Calculated properties

[LAK on r2SCAN geometries] amorphous In-Ga-Zn oxide (In:Ga:Zn = 1:3:6), Zn atom (bonded to 4 O; 2.95 Å from the defect) at interstitial H (charge -1; as H on metal; nearest metals Zn at 1.6 Å, Zn at 1.7 Å, Zn at 2.9 Å, Zn at 3.1 Å and Zn at 3.2 Å) (remark: such values missed their lab check; a learned potential made the glass; usually not the lowest form at this charge; includes a lasting rearrangement of the glass): ⁶⁷Zn NQCC (C_Q) = 25.4 MHz
[r2SCAN with HSE06 band edges] ordered PbZr0.5Ti0.5O3 (R3m), Ag on the Zr site (remark: a charge may not be stable; a further charge may be stable): highest stable charge q = 4 e
[DFT-r2SCAN] 3C-SiC (F-43m), Sb migration by the vacancy mechanism, path: the lowest for long-range travel, on Si's site, paired with a vacancy of Si, charge +1 (remark: not checked against measurements): barrier height for migration = 5.88 eV, volume of migration, defined as +∂Em/∂p = 11.4 Å^3, rate of change of the diffusion barrier with equibiaxial tensile strain in the (001) plane, lowest value over orientations = -349 meV/%, dE_m/dε for in-plane biaxial strain, (001) plane (ε > 0 in tension, max. over orientations) = 32 meV/%, minimum strain derivative of the migration barrier over orientations, uniaxial stress along [110] (tensile strain positive) = -192 meV/%, max. dE_m/dε over orientations (uniaxial stress ∥ [110], tensile ε > 0) = 48 meV/%
[rev-vdW-DF2 with HSE06 band edges] GaSb, Ba on the Ga site, atoms exchanged with reservoirs of the pure elements (remark: an unsure finite-size correction; not converged with the cell's size; not checked against measurements): defect formation energy E^f for a mid-gap Fermi level = 0.63 eV, equilibrium charge state for a mid-gap Fermi level = -1 e
[r2SCAN with a full core hole] amorphous phase of In-Ga-Zn-O with 3:2:1 cation stoichiometry, O atom (neighbours Ga at 1.83 Å (which has 4 O), Zn at 1.94 Å (4 O), In at 2.35 Å (6 O), In at 2.50 Å (6 O); 2.53 Å from the defect) at an O vacancy (charge +2; the missing O was bonded to 2 In and 1 Ga; nearest metals Ga at 2.3 Å, In at 2.5 Å, In at 2.6 Å, Zn at 2.9 Å and In at 3.1 Å), spectrum broadened by 1 eV, photon energies calibrated using the experimental ZnO peak (remark: such values missed their lab check; a learned potential made the glass): O K-edge absorption threshold (taken at a cross-section of 0.25 Mb) = 532.01 eV, E_centroid (O K-edge XAS, 528–548 eV) = 538.39 eV, E_peak (O K-edge XAS, peak 1 of 2) = 534.0 eV, energy position of oxygen K-edge XANES peak 2 of 2 = 546.4 eV
[r2SCAN+rVV10] zinc-blende-type ZnS alloyed with Mg at a cation fraction of 41.7%, 0 GPa, Zn28Mg20S48 quasirandom supercell, single configuration: cell volume normalised by the number of cation sites = 41.25 Å^3
[ωB97X-D3(BJ)] gas-phase [Cu(iPr-amd)] + CH3 ⟶ [Cu(CH3CH(CH3)NC(CH2)NCH(CH3)CH3)] + CH4, iPr-amd: N,N'-diisopropylacetamidinate: ΔrS(298 K, 1 bar) = -8.7 J/(mol K)
[HSE06 on r2SCAN geometries] amorphous phase of In-Ga-Zn-O with 1:2:1 cation stoichiometry, Ga atom (bonded to 4 O; to 5 O without the defect; 2.60 Å from the defect) at an O vacancy (charge +2; the missing O was bonded to 2 Ga and 1 Zn; nearest metals Ga at 1.9 Å, Zn at 2.3 Å, Ga at 2.6 Å, Zn at 3.2 Å and Zn at 3.2 Å) (remark: such values missed their lab check; a learned potential made the glass; the sign means little, as η is near 1): gallium-71 quadrupolar coupling C_Q = 21.8 MHz
[PBE0-D3(BJ)//ωB97X-D3(BJ)] gas-phase silylation W((CH3)3CN)2(N(CH3)2)2 + SiH4 → W((CH3)3CN)2(N(CH3)2)(SiH3) + HN(CH3)2 (remark: not checked against measurements): molar reaction enthalpy ΔrH at T = 298 K = 35.2 kJ mol⁻¹
[DFT-r2SCAN] monoclinic HfO2 (P2_1/c), S on the O site next to In on the Hf site, charge -1, on the O site with 3 Hf at 2.04 to 2.14 Å, atom: Hf with 6 O at 2.04 to 2.27 Å and 1 S at 2.53 Å, 2.5 Å from the defect: ground-state partial charge on hafnium from Bader analysis = 2.58 e, Δq_Bader(Hf) relative to the pristine bulk = -0.07 e
[r2SCAN+rVV10] a shorted capacitor of wurtzite Al0.67Sc0.33N (0001) on Mo(110) and under W(110), 8 cation planes thick, ordered alloy with zigzag chains of the rarer cation, bcc Mo and bcc W strained to fit the film, abrupt single-domain model, polarized away from the top interface, at the interface that the polarization points away from (remark: not checked against measurements): interplanar distance from the film's interfacial cation layer to the nearest electrode plane = 2.57 Å, out-of-plane buckling of the electrode's atomic layer adjacent to the film = 0.26 Å, net charge of the nearer electrode half by Bader partitioning, normalised to interface area = 3.29 e/nm², average Bader charge of the film's outermost N atoms = -2.01 e, maximum N–cation rumpling at the film's termination (positive for N outward) = 0.91 Å
[RPBE] Hf at the [1-100](11-21) STGB in hcp Ru (tilt axis [1-100], boundary plane (11-21)), solute concentration at the boundary of 1 atom/0.84 nm² (remark: the same calculation in r2SCAN missed its lab check): segregation energy at the most stable site, relative to a substitutional site in bulk Ru (negative = favorable segregation) = -0.46 eV
[CCSD(T)//ωB97X-D3(BJ)] the gas-phase dissociative ionization e⁻ + BMe2(CH2tBu) → BMe2⁺ + CH2tBu + 2 e⁻ (remark: not checked against measurements): thermochemical onset at 0 K = 10.33 eV
[LAK ΔSCF on r2SCAN geometries] amorphous InGaZnO4, Ga atom (with a share of the trapped electrons; neighbours O at 1.87, 1.89 and 1.90 Å; nearest metal Zn at 2.63 Å; 1.89 Å from the defect) at an O vacancy holding one H (charge -1; as H on metal; the missing O was bonded to 1 Ga and 3 Zn; nearest metals Zn at 1.6 Å, Zn at 1.8 Å, Ga at 1.9 Å, Zn at 2.0 Å and In at 3.4 Å) (remark: not checked against measurements; a learned potential made the glass; metals trap two of the electrons, and in HSE06 such forms are almost never as stable as charge +1; without the cell's charged background, about 0.2 eV higher per unit of positive charge): Ga 2p binding energy relative to the average for gallium in the defect-free film = -0.51 eV
[DFT-r2SCAN] GaN (P6_3mc), As replacing N at an edge-type threading dislocation with an a-type Burgers vector, Burgers vector 1/3⟨11-20⟩, line along [0001], glide plane (1-100), core structure: 8 ring, one defect per 10.4 Å of line (remark: this method missed its lab check in Si; the clean core has a lower form, which was corrected for; the core shifts or is rebuilt, so it depends on the defects' spacing): defect–dislocation binding energy at EF = EV + 0.5 eV, positive for attraction = 4.49 eV, defect–dislocation binding energy at EF = EV + 2.03 eV, positive for attraction = 3.75 eV
[r2SCAN+rVV10] parallel bilayer of CdCl2 on GaSe with its upper layer shifted 5/12 of the cell's long diagonal from AbbA AbC stacking, sites lettered bottom to top, anions in capitals, strained to a common lattice, AbbA BcA at 1/3 (remark: not checked against measurements): stacking energy relative to AbbA BcA = 7.04 meV per unit cell, perpendicular distance between facing atomic planes of neighbouring layers = 3.237 Å, potential step ΔV (upper minus lower vacuum) = 52.8 mV